Computed values

Crystal  Symmetry  Theory  Remark  Average volume per atom [A^3/atom]
BaTaNO2  Imma  DFT (r2SCAN)  -  13.9
Ca6SnGeO2  Pmma  SevenNet-l3i5+D3(BJ) (machine-learned potential)  -  21.3
Si8SeS3  Cm  BEEF-vdW  -  23.1
Bi2Sb4SeTe8  C2/m  SevenNet-0+D3(BJ) (machine-learned potential)  -  31.5
Fe5Al4Si  P4/mmm  DFT-PBEsol  -  11.2
Cd3Zn3Te2S2Se2  Cm  r2SCANh  -  26.3
Zr6C5  C2/m  DFT (r2SCAN)  -  14.3
Sn8Ge4PbSi3  Pm  DFT-PBEsol  -  29.0
ScInSe2  R-3m  MACE-MPA-0 (machine-learned potential)  -  25.9
KRbCd2F6  Fm-3m  PET-MAD-S 1.6 (machine-learned potential)  -  16.9
RhAu8  I4/mmm  DFT-PBEsol  -  16.6
Mg4Y3Cu2  C2/m  DFT-PBEsol  -  23.0
Ge3Si4C3  Cm  DFT-PBEsol  -  14.1
Pt5In2  Cccm  DFT-PBEsol  -  16.8
HfB (hafnium monoboride)  Cmcm  DFT-PBEsol  -  12.7
ThNiSi  I41md  DFT-PBEsol  -  18.9
Ca6Zn5Ga  Cmmm  PET-OMat-S (machine-learned potential)  -  25.0
La3NiSi3  Imm2  DFT-PBEsol  -  22.6
CaMg2S3  P-3m1  DFT (r2SCAN)  -  19.4
Sr2Cu  Pnma  DFT-PBEsol  -  36.0
Ta2O3  R-3  DFT (r2SCAN)  -  13.7
Hf2TiS3Se3  R3  PET-OMat-S+D3(BJ) (machine-learned potential)  -  21.8
Fe2IrRh3Pt3  Cm  MACE-MPA-0 (machine-learned potential)  not the ground state  14.3
Sc5SiSe2S2  C2/m  DFT-PBEsol  -  18.6